gas-phase ion-pair formation e⁻ + HMe-amd → CH3NC(CH3)NH⁺ (rearranged) + CH3⁻ + e⁻, parent molecule: N,N'-dimethylacetamidine by CCSD(T)//ωB97X-D3(BJ) (remark: not checked against measurements) => 0 K thermochemical limit for the reaction 9.61 eV